## monoclinic K4V2O5 (No. 15)
PBE+U results
highest spin moment of any atom: 1.790 μ_B